DFT results

DFT-LDA run on CaScZn4 (F-43m) finished: formation energy per atom = -0.30 eV per atom
r2SCAN+SOC run on GaTi4C2Se (P-6m2, No. 187) finished: formation energy per atom = -1.05 eV per atom
MS-B86bl run on PdV5 (Cmmm, No. 65) finished: formation energy per atom = -0.13 eV per atom
PET-OMat-S (machine-learned potential) run on ordered In0.5Al0.5BP2 (Pm, No. 6) finished: formation energy per atom = -0.04 eV per atom